Simulation summary

- FrLuS2 in P63/mmc, (11-20) surface, 4.0 Å film: HSE06 surface energy 0.29 J/m²
- Hf₂ZrC₂N in P3̄m1, no. 164, (101̄0)-oriented surface, t_film = 8.4 Å: GGA-PBEsol surface energy 4.07 J/m²
- GaAlN₂ in Pna2₁, no. 33, (100)-oriented surface, t_film = 8.2 Å: HSE06 surface energy 2.05 J/m²
- LaMn₃Ge₂ in P6₃/mmc, no. 194, (101̄0)-oriented surface, t_film = 3.5 Å: HSE06 (remark: doubtful: it includes the strain energy of another functional's geometry) surface energy 0.69 J/m²